When a single Co adatom at a close-packed step of Cu(100) is calculated with transition-state theory on PBEsol with r2SCAN+rVV10's prefactor (remark: the same calculation in r2SCAN+rVV10 missed its lab check on barriers), the rate per path of hopping on the terrace (25 °C) is 0.48 s⁻¹, the rate per path of hopping on the terrace (100 °C) is 190 s⁻¹, the rate per path of hopping on the terrace (250 °C) is 170000 s⁻¹ and the rate per path of hopping on the terrace (400 °C) is 7.2e+06 s⁻¹.